Computed values

* Zn2AgBO4 (I-42m): r2SCAN theoretical energy band gap 0.91 eV
* Y6SnP2S3 (P-1): optPBE-vdW DOS near E_F (about ±0.4 eV) 0.314 states/eV per atom
* Fe2RuBa3O9 (P-3m1): HSE06 DOS near E_F (about ±0.4 eV) 0.086 states/eV per atom, spin polarisation in the vicinity of the Fermi level 99.26 %, largest single-site spin moment (m_max) 3.945 μ_B
* AlGa4As4Sb(11-20) surface (R3m), 6.1 Å thick film: LDA ionization energy 5.18 eV
* Li2SrO2 (P-3m1): PBEsol mean atomic volume 11.9 A^3/atom
* magnesium orthosilicate (Mg2SiO4) (Fddd), Al on the Si site, substitution level 1/4: r2SCAN cell spin magnetic moment 1 μ_B, largest single-site spin moment (m_max) 0.149 μ_B
* Zr5C4 (R-3m), (10-11) surface, 8.6 Å film: PBEsol specific surface energy 3.33 J m-2
* TiKS2(11-20) surface (R3m), 7.1 Å thick film: PET-OMAD-S (machine-learned potential) specific surface energy 0.38 J m-2
* PdSr2Ba2 (P4/mmm), neutral H interstitial, 30-atom supercell, referenced to the pure elements: BEEF-vdW (remark: doubtful: it includes the strain energy of another functional's geometry) formation enthalpy -0.51 eV
* SnVS3Se (Ima2): HSE06 largest single-site spin moment (m_max) 1.157 μ_B
* Ge5Si2 (Imm2): MS2 theoretical maximum bandgap in the neighbourhood of the Fermi energy 0.899 eV, theoretical ε(lowest unoccupied) − ε(highest occupied) 0.899 eV
* PtFe8(100) surface (I4/mmm), 12.8 Å thick film: HSE06 net spin moment 2.68 μB/atom
* TiRu3Al2, (010) film, about 13 Å thick ({110} on the underlying cubic axes), with Ag for the outermost Al: HSE06 theoretical energy band gap 0.00 eV
* CdZn5Te6 (P3m1), neutral Zn interstitial, 36-atom cell, from the pure elements: r²SCAN+SOC (remark: doubtful: it includes the strain energy of another functional's geometry) formation enthalpy 2.02 eV
* PdTlF3 (Pm-3m), neutral Pd monovacancy, calculated in a cell of 40 atoms: r²SCAN+SOC DOS near E_F (about ±0.4 eV) 0.220 states/eV per atom
* Al4RhMg2Ge2 (C2/m), neutral Ge monovacancy, 36-atom supercell, referenced to the pure elements: LDA (remark: doubtful: it includes the strain energy of another functional's geometry) formation enthalpy 1.82 eV
* FeAs4 (C2/m): HSE06 (remark: doubtful) theoretical energy band gap 0.71 eV
* Ge3Se2Te (P2_1/m): PBEsol formation energy per atom -0.15 eV atom⁻¹
* ordered Ta0.25Nb0.75Al3 (P2/m), Ga on the Al site (site 1 of 6), substitution level 1/24: optB86b-vdW DOS near E_F (about ±0.4 eV) 0.172 states/eV per atom
* USi2 (I41/amd), (100) surface, 3.8 Å film: r²SCAN+SOC specific surface energy 1.82 J m-2
* Al3Ni3Co(100) surface (Imm2), 6.6 Å thick film: PBEsol specific surface energy 2.08 J m-2
* PdCo2FeN (P2/m), As on the N site, substitution level 1/6: HSE06 cell spin magnetic moment 42.33 μ_B, largest single-site spin moment (m_max) 3.238 μ_B
* Ga3NbTi4(101) surface (I4/mcm), 11.2 Å thick film: PBEsol mean NN distance 2.611 Å, extent of the slab's atomic coordinates along the surface normal 9.907 Å, min. internuclear distance 2.483 Å
* Al2CuAg3 (P3m1), Zn on the Al site (site 2 of 2), substitution level 1/8: r²SCAN+SOC DOS near E_F (about ±0.4 eV) 0.254 states/eV per atom